{"formula": "aqueous cleavage of the Sn-O bond of Sn(CH3)(OH)2-OSn(OH)2CH3 (a cluster model of a tin-oxo resist) by water (helped by NH3)", "case": "3 further explicit waters, etchant at 1 mol/L, hydrolysis", "xc": "PBE0-D3(BJ)/SMD//B3LYP-D4", "remark": "this method missed its lab check; no saddle was found, so a constrained structure stands in for it; includes the metal's uptake of water; the metal may hold too few waters; forms with a further bridge, which can be much lower, were left out", "free energy barrier to Sn–O bond breaking measured from the isolated reactants at 25 °C [kJ mol⁻¹]": 5.6}